First-principles data

According to r2SCAN+rVV10, monoclinic AlInB2Sb3As (Cm, #8) has a density of 5.427 g/cm³, a mean distance to the nearest neighbour of 2.337 Å, a lattice constant a of 28.05 Å, a lattice constant b of 3.954 Å, a lattice constant c of 6.869 Å and a β of the conventional cell of 104.2 °.
At the DFT (LDA) level, a neutral zirconium-site vacancy (14-fold site) in hexagonal Zr5AgIn3 (P63/mcm, #193) (36-atom cell, from the pure elements) (remark: doubtful: it includes the strain energy of another functional's geometry) shows a formation energy of 2.8 eV.
At the DFT-r2SCAN level, an antimony-for-vanadium substitution in cubic VWMoMn (F-43m, #216) (1 in 8) (remark: doubtful: the cells may be in different spin or electronic states, so their differences needn't come from the stated change) shows a lattice constant a of 6.167 Å, a mean distance from the doped site to its 8 nearest neighbours of 2.737 Å and a change in volume per atom of 6.438 %.
At the r2SCAN-L level, a neutral Ru vacancy in RuAg2Zn5 (Fmmm) (32-atom cell, from the pure elements) (remark: doubtful: it includes the strain energy of another functional's geometry) shows a formation energy of 0.7 eV.
According to DFT-PBEsol, a neutral Mg vacancy (next to 3 Rh) in Ba4Mg2RhCu (P-6m2) (32-atom cell, from the pure elements) (remark: doubtful) has a formation energy of 0.8 eV.
According to DFT-PBEsol, orthorhombic iridium tetrafluoride (Fdd2, #43) has a density of states within about 0.2 eV of the Fermi level of 0.685 states/eV per atom, a spin polarisation near the Fermi level of -89.78 % and a largest spin moment on one atom of 0.505 μB.
At the DFT-r2SCAN level, a hafnium-for-scandium substitution in trigonal CaScPt2Ga2 (P-3m1, #164) (1 in 6) shows a substitution energy of 0.4 eV.
At the DFT-PBEsol level, the (100) facet of orthorhombic Hf2Zr2CN (Cmmm, #65) (7.5 Å film) shows a surface energy of 2.3 J/m².